Simulation summary

S2SeZn3 (P3m1)
functional: a fit to the RPA's screening (on r²SCAN's bands)
inverse screening length: 1.26 Å⁻¹

1T-Se2Zr
functional: a fit to the RPA's screening (on r²SCAN's bands)
inverse screening length: 1.24 Å⁻¹

pyrite-type ZnSe2 (Pa-3)
functional: a fit to the RPA's screening (on r²SCAN's bands)
inverse screening length: 1.27 Å⁻¹

NZP-type As3KO12Zr2
functional: a fit to the RPA's screening (on r²SCAN's bands)
inverse screening length: 1.27 Å⁻¹

ordered Cd0.2Zn0.8Se (I-4m2)
functional: a fit to the RPA's screening (on r²SCAN's bands)
inverse screening length: 1.21 Å⁻¹

S4SiZn2 (I-4)
functional: a fit to the RPA's screening (on r²SCAN's bands)
inverse screening length: 1.30 Å⁻¹

SSb2Se2 (Pnma)
functional: a fit to the RPA's screening (on r²SCAN's bands)
inverse screening length: 1.19 Å⁻¹

cubic BaO3Sn
functional: a fit to the RPA's screening (on r²SCAN's bands)
inverse screening length: 1.43 Å⁻¹

O6Sn3W (C2/c)
functional: a fit to the RPA's screening (on r²SCAN's bands)
inverse screening length: 1.24 Å⁻¹

Ca3Si2O6(OH)2·2H2O (Cc)
functional: a fit to the RPA's screening (on r²SCAN's bands)
inverse screening length: 1.41 Å⁻¹

ordered Sr0.75Ca0.25S (Cmmm)
functional: a fit to the RPA's screening (on r²SCAN's bands)
inverse screening length: 1.26 Å⁻¹

α-cristobalite GeO2 (P41212)
functional: a fit to the RPA's screening (on r²SCAN's bands)
inverse screening length: 1.32 Å⁻¹

Hg2MgTe3 (P3m1)
functional: a fit to the RPA's screening (on r²SCAN's bands)
inverse screening length: 1.10 Å⁻¹

MgBeSe2 (I-42d)
functional: a fit to the RPA's screening (on r²SCAN's bands)
inverse screening length: 1.20 Å⁻¹

Hf2O7Sr3 (Ccce)
functional: a fit to the RPA's screening (on r²SCAN's bands)
inverse screening length: 1.41 Å⁻¹

X2-O5SiY2
functional: a fit to the RPA's screening (on r²SCAN's bands)
inverse screening length: 1.41 Å⁻¹